{"formula": "monoclinic Sr2ScF7", "sg": "P2_1/c", "xc": "r2SCAN meta-GGA", "mean on-site interatomic force constant (IFC) for Sr [N/m]": 126, "mean on-site interatomic force constant (IFC) for Sc [N/m]": 300, "mean on-site interatomic force constant (IFC) for F [N/m]": 99}
{"formula": "orthorhombic AgMnCrS4", "sg": "Imma", "xc": "r2SCAN meta-GGA", "lattice vibrational free energy at 50 K [meV atom⁻¹]": 42, "lattice vibrational free energy at 100 K [meV atom⁻¹]": 39, "lattice vibrational free energy at 200 K [meV atom⁻¹]": 25, "lattice vibrational free energy at 298 K [meV atom⁻¹]": 1, "lattice vibrational free energy at 600 K [meV atom⁻¹]": -113, "lattice vibrational free energy at 1000 K [meV atom⁻¹]": -322}
{"formula": "cubic SrSnF6", "sg": "Fm-3m", "case": "electrons in the conduction band", "xc": "r2SCAN+SOC", "Seebeck coefficient S at T = 900 K and doping concentration 1e+18 cm⁻³ [μV/K]": -595, "Seebeck coefficient S at T = 900 K and doping concentration 1e+19 cm⁻³ [μV/K]": -397, "Seebeck coefficient S at T = 900 K and doping concentration 1e+20 cm⁻³ [μV/K]": -208, "Seebeck coefficient S at T = 900 K and doping concentration 1e+21 cm⁻³ [μV/K]": -66}
{"formula": "tetragonal Cu2ZnTiS4", "sg": "I-42m", "xc": "r2SCAN+SOC", "remark": "The undoped crystal's own electrons and holes change the coefficient by 10 μV/K or more up to 10¹⁸ per cm³ at 600 K and up to 10¹⁹ at 900 K, and the second set's often at heavier doping and lower temperature too. Those values, of which some even have their sign reversed, hang on the gap, and on giving electrons and holes the same relaxation time. r2SCAN usually makes a gap too narrow. HSE06 gives these bands a gap of 1.64 eV", "undoped Seebeck coefficient at 600 K [μV/K]": -198, "undoped Seebeck coefficient at 900 K [μV/K]": -147}